Computed values

Crystal & Symmetry & System & lab value & Functional & Remark & Ionisation energy [eV] \\
\hline
Mg$_6$SSe$_5$ & C2/m & (010) surface plane, 5.7 Å film & - & r2SCAN meta-GGA & - & 4.77 \\
Pb$_3$S$_2$Se & Immm & (001) surface plane, 12.7 Å film & - & DFT-LDA & - & 4.74 \\
cadmium germanium nitride & - & (010) thin film, about 14 Å thick (on the ordered crystal's own axes), with Zn for the outermost Cd & - & vdW-DF3-opt2 & - & 6.37 \\
Ga$_2$AlB$_2$As$_5$ & R3m & (11$\bar{2}$0) surface plane, 3.7 Å film & - & r2SCAN meta-GGA & - & 5.66 \\
Cu$_2$HfSe$_2$Te & C2/m & (110) surface plane, 7.7 Å film & - & r2SCAN meta-GGA & - & 5.44 \\
sodium peroxide & P6$_3$/mmc & (11$\bar{2}$0) surface plane, 9.2 Å film & - & HSE06 hybrid DFT & - & 4.09 \\
Ruddlesden-Popper strontium orthotitanate & - & (100) surface plane, 9.7 Å film & - & r2SCAN meta-GGA & - & 4.12 \\
diphosphorus trisulfide & Pmn2$_1$ & 2D sheet, 1 layer & - & r²SCAN+D3(BJ) & - & 6.31 \\
SnGe$_3$ & Cmcm & (001) surface plane, 4.2 Å film, hydrogen-capped & - & DFT (PBEsol) & - & 4.87 \\
Li$_5$CuO$_4$ & C2/m & (100) surface plane, 8.9 Å film & - & HSE06 hybrid DFT & - & 6.53 \\
RbSbO2 & C2/c & (001) surface, 9.3 Å film & - & r2SCAN meta-GGA & - & 4.53 \\
BaPdO$_3$ & P6$_3$mc & (10$\bar{1}$0) surface plane, 19.6 Å film & - & DFT-LDA & - & 3.66 \\
SnGe$_2$ & Imma & (110) surface plane, 6.0 Å film, hydrogen-capped & - & r2SCAN meta-GGA & - & 5.23 \\
KAgC$_2$ & P4/mmm & (110) surface plane, 12.0 Å film & - & HSE06 hybrid DFT & - & 5.90 \\
CdZn$_4$Te$_5$ & I$\bar{4}$ & (100) surface plane, 4.9 Å film & - & HSE06 hybrid DFT & - & 5.85 \\
TiMo$_4$S$_8$Se$_2$ & - & 2D sheet & - & HSE06 hybrid DFT & doubtful & 6.02 \\
LaAgInGa & F$\bar{4}$3m & (110) surface plane, 5.0 Å film & - & MS-B86bl & - & 3.22 \\
MgCdZnS$_3$ & P6$_3$mc & (10$\bar{1}$0) surface plane, 3.4 Å film & - & DFT (PBEsol) & - & 5.04 \\
RhSnTe & P21/c & (110) surface, 8.8 Å film & - & r²SCAN+rVV10 & - & 4.88 \\
LiAuC2 & P-6m2 & (11-20) surface, 16.9 Å film & - & DFT-LDA & - & 6.19 \\
K$_2$Li$_2$ThS$_4$ & C2/m & (010) surface plane, 4.1 Å film & - & HSE06 hybrid DFT & - & 5.37 \\
InBiS$_2$ & C2/m & (010) surface plane, 3.7 Å film & - & r2SCAN meta-GGA & - & 5.57 \\
rock salt silver chloride & Fm$\bar{3}$m & (001) surface plane, 13.6 Å film & AgCl (Fm-3m): ionisation energy 7.55 eV (UPS) & PBE0@PBE & - & 7.01 \\
Sr$_2$AlGeP & P2$_1$/m & (010) surface plane, 16.9 Å film & - & DFT (PBEsol) & - & 3.45 \\
Rb2NaCrF6 & Fm-3m & (110) surface, 8.9 Å film & - & r2SCAN meta-GGA & - & 5.31 \\
Sb$_6$STe$_8$ & Cm & 2D sheet, 1 layer & - & DFT-LDA & doubtful & 5.21 \\
zinc diphosphide & Pna2$_1$ & (100) surface plane, 9.2 Å film & - & HSE06 hybrid DFT & - & 5.34 \\
Pb$_2$FeBiO$_6$ & C2/m & (010) surface plane, 11.3 Å film & - & HSE06 hybrid DFT & not the ground state & 6.22 \\
ScInN$_2$ & Pmc2$_1$ & (010) surface plane, 12.2 Å film & - & HSE06 hybrid DFT & - & 5.72 \\
NaRuBi$_2$O$_6$ & P2$_1$/c & (001) surface plane, 4.0 Å film & - & HSE06 hybrid DFT & not the ground state & 5.29 \\
Mg$_8$SiSn$_3$ & - & (111) thin film, about 12 Å thick & - & HSE06 hybrid DFT & - & 3.52 \\
In$_4$GaP$_2$As$_3$ & C2 & (100) surface plane, 18.7 Å film & - & HISS & - & 5.07 \\